crystal, symmetry, theory, remark, magnetic moment [μB/atom]
Mo2Ir2PtB5, Imm2, r2SCAN meta-GGA, -, 0.00
ordered GaSb0.25As0.75, P-43m, r2SCAN+rVV10, -, 0.00
BaMg6Hg2, P4/mmm, r2SCAN meta-GGA, -, 0.00
Gd3As2Te, P-3m1, r2SCAN+rVV10, the magnetic order is undecided, 0.00